Calculated properties

r2SCAN meta-GGA gives Rb₂KNpO₄ (space group C2/m, #12) a conduction-band effective mass of 12.00 mₑ.
r2SCAN+rVV10 predicts that C₆H₁₅N₃O₉ (space group P2₁, #4) has a conduction-band effective mass of 22.00 mₑ.
r2SCAN meta-GGA predicts that KCuF₄ (space group P2₁/c, #14) has a conduction-band effective mass of 4.00 mₑ.
r2SCAN meta-GGA predicts that Cs2Cr2O7 (space group C2/c) has a conduction-band effective mass of 18.00 mₑ.